Task: estimate the transition-state theory on r²SCAN+rVV10 result for the reaction SiMe2(NMe2)2 → SiMe2(NMe2)* + NMe2* (SiMe2(NMe2)2 = bis(dimethylamino)dimethylsilane) on wz-CoO(0001) with 5.7 bridging OH nm⁻², as a model of the native oxide on cobalt (surface cell area 1.40 nm², p = 10 Pa) (remark: this method missed its lab check on sticking probabilities).
Answer: common logarithm of the rate coefficient for the reverse process (per second) at 250 °C 0.6

Q: What does transition-state theory on HSE06-D3(BJ)//r²SCAN+rVV10 give for the reaction [C6H6N]* + Hf(OiPr)4 → OiPr* + [C6H6N]Hf(OiPr)3 (Hf(OiPr)4 = tetraisopropoxohafnium) at a full inhibitor layer of aniline (bound by aniline + OH* → C6H6N* + H2O; 4.2 per nm²), less one molecule per cell, on amorphous HfO2 with 6.7 OH/nm² (surface cell area 1.19 nm², p = 10 Pa) (remark: not checked against measurements; from a constrained structure, not a true saddle; in the adsorbed product the ligand only bridges to the surface; one patch of a glass that a learned potential made; with estimated vibrations)?
A: The common logarithm of the rate coefficient for the reverse process (per second) at 250 °C is 10.2.

Q: What does transition-state theory on optB88-vdW//r²SCAN+rVV10 give for the reaction Hf(NMe2)4 → C8H23HfN4* + H* (by C-H scission; Hf(NMe2)4 = tetrakis(dimethylamido)hafnium) at a full inhibitor layer of bis(dimethylamino)dimethylsilane (bound by SiMe2(NMe2)2 → SiC4H12N* + C2H6N*; 1.3 per nm²) on bare TiSi2 (C54) (001) (surface cell area 1.57 nm², p = 10 Pa) (remark: not checked against measurements; a product has no bond to the surface, and might desorb; the slab has a lower form; with estimated vibrations)?
A: The common logarithm of the rate coefficient for the reverse process (per second) at 250 °C is 12.3.

Task: estimate the transition-state theory on HSE06-D3(BJ)//r²SCAN+rVV10 result for the reaction [C6H5O3P]H* + MoO2Cl2 → [C6H5O3P]MoO2Cl* + HCl at a full inhibitor layer of phenylphosphonic acid (bound by PhPO3H2 + OH* → PC6H6O3* + H2O; 3.4 per nm²), less one molecule per cell, on amorphous SiO2 with 4.1 OH per nm² (1.45 nm² cell, gas at 10 Pa) (remark: not checked against measurements; a chelated product may be lower; one patch of a glass that a learned potential made; the slab has a lower form; with estimated vibrations).
Answer: common logarithm of the rate coefficient for the reverse process (per second) at 400 °C 11.4

Q: What does transition-state theory on r²SCAN+rVV10 give for the reaction Ru(EtCp)(NC4H4) → C11H12NRu* + H* (by C-H scission; Ru(EtCp)(NC4H4) = (ethylcyclopentadienyl)(pyrrolyl)ruthenium) on clean (111) surface of platinum (surface cell area 1.07 nm², p = 10 Pa) (remark: this method missed its lab check on sticking probabilities; a lower, reacted state exists; its electronic state is in doubt)?
A: The common logarithm of the rate coefficient for the reverse process (per second) at 250 °C is 5.6 and the log10 of the fraction of impinging molecules that react at 250 °C is 0.0.

Task: estimate the transition-state theory on optB88-vdW//r²SCAN+rVV10 result for the reaction Ru(tmm)(CO)3 → C7H5O3Ru* + H* (by C-H scission, on the surface's metal atoms; Ru(tmm)(CO)3 = tricarbonyl(trimethylenemethane)ruthenium) on bare W2N(001) with the tetragonal β-Mo2N structure (surface cell area 1.46 nm², p = 10 Pa) (remark: r2SCAN+rVV10 missed its lab check on sticking probabilities; its electronic state is in doubt; the slab has a lower form).
Answer: common logarithm of the rate coefficient for the reverse process (per second) at 250 °C 5.6 and log10 of the fraction of impinging molecules that react at 250 °C 0.0

Q: What does transition-state theory on r²SCAN+rVV10 give for the reaction C6H18NSi2* → CH2* + C5H16NSi2* at a full inhibitor layer of hexamethyldisilazane (bound by SiMe3(NHSiMe3) → Si2C6H18N* + ½ H2; 2.0 per nm²) on clean (110) surface of tungsten (A = 1.48 nm² per cell) (remark: this method missed its lab check on layers' densities and losses; some of the layer's molecules broke further as it was packed; the products may lie far above their lowest places; with estimated vibrations)?
A: The common logarithm of the rate coefficient for the reverse process (per second) at 250 °C is 9.5.

Q: What does transition-state theory on r²SCAN+rVV10 give for the reaction RuCp2 → C10H9Ru* + H* (by C-H scission; RuCp2 = bis(cyclopentadienyl)ruthenium) on clean (0001) surface of cobalt (surface cell area 0.84 nm², p = 10 Pa) (remark: this method missed its lab check on sticking probabilities; a higher saddle may lie on the way; with estimated vibrations)?
A: The common logarithm of the rate coefficient for the reverse process (per second) at 250 °C is 4.0 and the log10 of the fraction of impinging molecules that react at 250 °C is 0.0.

Task: estimate the transition-state theory on optB88-vdW//r²SCAN+rVV10 result for the reaction Ru(tmm)(CO)3 → Ru(tmm)(CO)2* + CO* (Ru(tmm)(CO)3 = tricarbonyl(trimethylenemethane)ruthenium) at a full inhibitor layer of 2,2,6,6-tetramethyl-3,5-heptanedione (enol) (bound by Hthd → C11H19O2* + ½ H2; 1.3 per nm²), less one molecule per cell, on clean (111) surface of copper (surface cell area 1.48 nm², p = 10 Pa) (remark: not checked against measurements; an unconfirmed saddle; the inhibitors move aside, over an unknown barrier; with estimated vibrations).
Answer: common logarithm of the rate coefficient for the reverse process (per second) at 250 °C 2.1 and log10 of the gross forward rate per site in s⁻¹ at 250 °C, not corrected for the reverse reaction 1.2

Q: What does transition-state theory on HSE06-D3(BJ)//r²SCAN+rVV10 give for the reaction [C4H9S]* + MoCl5 → Cl* + [C4H9S]MoCl4 at a full inhibitor layer of butanethiol (bound by BuSH + OH* → C4H9S* + H2O; 5.6 per nm²) on Cu2O(100) with 5.6 bridging OH/nm² (model of native copper oxide) (surface cell area 1.43 nm², p = 10 Pa) (remark: not checked against measurements; a higher saddle may lie on the way; a surface atom is drawn up, over an unknown barrier; from a constrained structure, not a true saddle; includes a rearrangement of the surface; its electronic state is in doubt; other bonds change too; the top may be a constrained point on the way into the layer; with estimated vibrations)?
A: The common logarithm of the rate coefficient for the reverse process (per second) at 400 °C is 4.2.

Task: estimate the transition-state theory on rev-vdW-DF2//r²SCAN+rVV10 result for the reaction [C3H7O]* + MoO2Cl2 → Cl* + [C3H7O]MoO2Cl at a full inhibitor layer of isopropanol (bound by iPrOH → C3H7O* + ½ H2; 5.0 per nm²) on clean TiN (100) facet (surface cell area 1.78 nm², p = 10 Pa) (remark: not checked against measurements; from a constrained structure, not a true saddle; in the adsorbed product the ligand only bridges to the surface; the products lie above the transition state; the top may be a constrained point on the way into the layer; with estimated vibrations).
Answer: common logarithm of the rate coefficient for the reverse process (per second) at 400 °C 11.8

Q: What does transition-state theory on optB88-vdW//r²SCAN+rVV10 give for the reaction CCTBA → Co2(CO)5(C6H10)* + CO* (CCTBA = dicobalt hexacarbonyl tert-butylacetylene) at a full inhibitor layer of aniline (bound by aniline → C6H6N* + ½ H2; 1.9 per nm²) on clean (0001) surface of ruthenium (surface cell area 1.57 nm², p = 10 Pa) (remark: not checked against measurements; from a constrained structure, not a true saddle; other bonds change too; the top may be a constrained point on the way into the layer; with estimated vibrations)?
A: The common logarithm of the rate coefficient for the reverse process (per second) at 250 °C is -11.5.

Task: estimate the transition-state theory on optB88-vdW//r²SCAN+rVV10 result for the reaction O-H* + MoO2Cl2 → O-MoO2Cl* + HCl at a full inhibitor layer of pyridine (bound by pyridine → C5H4N* + H*; 2.0 per nm²) on native oxide of molybdenum, modeled as amorphous MoO3 with 4.1 OH per nm² (surface cell area 1.46 nm², p = 10 Pa) (remark: not checked against measurements; from a constrained structure, not a true saddle; one patch of a glass that a learned potential made; with estimated vibrations).
Answer: common logarithm of the rate coefficient for the reverse process (per second) at 400 °C 12.7 and log10 of the fraction of impinging molecules that react at 400 °C 0.0

Task: estimate the transition-state theory on rev-vdW-DF2//r²SCAN+rVV10 result for the reaction N-H* + Mn(iPr-amd)2 → N-Mn(iPr-amd)* + HiPr-amd (Mn(iPr-amd)2 = bis(N,N'-diisopropylacetamidinato)manganese) on amorphous Si3N4 with 4.3×10¹⁴ cm⁻² NH2 and 4.3×10¹⁴ cm⁻² NH (surface cell area 2.33 nm², p = 10 Pa) (remark: this method missed its lab check on sticking probabilities; a higher saddle may lie on the way; its edge-sharing tetrahedra may be unusually reactive; one patch of a glass that a learned potential made; the slab has a lower form).
Answer: common logarithm of the rate coefficient for the reverse process (per second) at 250 °C 11.7 and log10 of the fraction of impinging molecules that react at 250 °C -2.6

Task: estimate the transition-state theory on optB88-vdW//r²SCAN+rVV10 result for the reaction CH3O3S* → CH3O2S* + O* at a full inhibitor layer of methanesulfonic acid (bound by MeSO3H → CH3SO3* + ½ H2; 5.9 per nm²) on clean (110) surface of molybdenum (A = 1.54 nm² per cell) (remark: r2SCAN+rVV10 missed its lab check on layers' densities and losses; the products may lie far above their lowest places; with estimated vibrations).
Answer: common logarithm of the rate coefficient for the reverse process (per second) at 250 °C 4.1

Task: estimate the transition-state theory on r²SCAN+rVV10 result for the reaction WF6 → WF5* + F* at a full inhibitor layer of bis(dimethylamino)dimethylsilane (bound by SiMe2(NMe2)2 + H* → SiC4H12N* + C2H7N; 1.8 per nm²) on amorphous Al2O3 with 7.2 OH per nm² (1.11 nm² cell, gas at 10 Pa) (remark: not checked against measurements; a product has no bond to the surface, and might desorb; a surface atom is drawn up, over an unknown barrier; from a constrained structure, not a true saddle; one patch of a glass that a learned potential made; other bonds change too; the slab has a lower form; the top may be a constrained point on the way into the layer; with estimated vibrations).
Answer: common logarithm of the rate coefficient for the reverse process (per second) at 400 °C -3.1

Task: estimate the transition-state theory on ωB97M-V//r²SCAN+rVV10 result for the reaction O-H* + MoO2Cl2 → O-MoO2Cl* + HCl on (3 OH + 1 H2O) per 4 top Ga atoms on GaN(0001) (surface cell area 1.05 nm², p = 10 Pa) (remark: r2SCAN+rVV10 missed its lab check on sticking probabilities; a lower path may exist; other bonds change too; the polar slab has an unscreened field; the slab has a lower form).
Answer: common logarithm of the rate coefficient for the reverse process (per second) at 250 °C 9.9 and log10 of the fraction of impinging molecules that react at 250 °C -4.2

Task: estimate the transition-state theory on rev-vdW-DF2//r²SCAN+rVV10 result for the reaction O-H* + HfCl4 → O-HfCl3* + HCl at a full inhibitor layer of trimethoxy(propyl)silane (bound by Si(nPr)(OMe)3 + H* → SiC5H13O2* + CH4O; 2.0 per nm²), less one molecule per cell, on a-WO3 with 4.1 OH/nm² (W native oxide model) (surface cell area 1.46 nm², p = 10 Pa) (remark: not checked against measurements; an unconfirmed saddle; one patch of a glass that a learned potential made; other bonds change too; with estimated vibrations).
Answer: common logarithm of the rate coefficient for the reverse process (per second) at 250 °C 7.3

Q: What does transition-state theory on optB88-vdW//r²SCAN+rVV10 give for the reaction Ge-H* + MoOCl4 → Ge-MoOCl3* + HCl on Si0.5Ge0.5(100)-(2×1), with one H on each dimer atom (1.22 nm² cell, gas at 10 Pa) (remark: r2SCAN+rVV10 missed its lab check on sticking probabilities; one random arrangement of the alloy; with estimated vibrations)?
A: The common logarithm of the rate coefficient for the reverse process (per second) at 250 °C is 6.3 and the log10 of the fraction of impinging molecules that react at 250 °C is -2.9.

Task: estimate the transition-state theory on rev-vdW-DF2//r²SCAN+rVV10 result for the reaction MoOCl4 → MoCl4* + O* on dimerized Si(100)-(2×1) slab bearing one NH2 per dimer along one side of the row and one H per dimer along the other (surface cell area 1.18 nm², p = 10 Pa) (remark: this method missed its lab check on sticking probabilities; with estimated vibrations).
Answer: common logarithm of the rate coefficient for the reverse process (per second) at 250 °C -7.3 and log10 of the fraction of impinging molecules that react at 250 °C -0.8

Q: What does transition-state theory on r²SCAN+rVV10 give for the reaction MoF6 → MoF5* + F* on clean NiAl (110) facet (surface cell area 0.92 nm², p = 10 Pa) (remark: this method missed its lab check on sticking probabilities; a higher saddle may lie on the way; a lower path may exist; other bonds change too)?
A: The common logarithm of the rate coefficient for the reverse process (per second) at 250 °C is 6.6 and the log10 of the fraction of impinging molecules that react at 250 °C is 0.0.

Q: What does transition-state theory on rev-vdW-DF2//r²SCAN+rVV10 give for the reaction MoO2Cl2 → MoO2Cl* + Cl* on hexagonal La2O3(0001) surface with a hydroxyl density of 10.0 OH/nm² (surface cell area 1.20 nm², p = 10 Pa) (remark: this method missed its lab check on sticking probabilities; a higher saddle may lie on the way; an unconfirmed saddle; other bonds change too; the product is barely a minimum; the slab has a lower form; the surface has many forms, and lower ones may exist; with estimated vibrations)?
A: The common logarithm of the rate coefficient for the reverse process (per second) at 250 °C is 12.3.

Q: What does transition-state theory on rev-vdW-DF2//r²SCAN+rVV10 give for the reaction Mo(CO)6 → Mo(CO)5* + CO* on bare Si-Co-Si-terminated CoSi2(111) surface (surface cell area 1.10 nm², p = 10 Pa) (remark: this method missed its lab check on sticking probabilities; a higher saddle may lie on the way; a lower, reacted state exists; other bonds change too)?
A: The common logarithm of the rate coefficient for the reverse process (per second) at 250 °C is 3.2.

Task: estimate the transition-state theory on rev-vdW-DF2//r²SCAN+rVV10 result for the reaction Ru(EtCp)2 → Ru(EtCp)* + EtCp* (Ru(EtCp)2 = bis(ethylcyclopentadienyl)ruthenium) at a full inhibitor layer of aniline (bound by aniline → C6H6N* + H*; 2.7 per nm²), less one molecule per cell, on pristine NiSi(010) in the Pnma setting, where b is the smallest lattice parameter (surface cell area 1.13 nm², p = 10 Pa) (remark: not checked against measurements; from a constrained structure, not a true saddle; the slab has a lower form; with estimated vibrations).
Answer: common logarithm of the rate coefficient for the reverse process (per second) at 250 °C -2.9 and log10 of the fraction of impinging molecules that react at 250 °C -8.0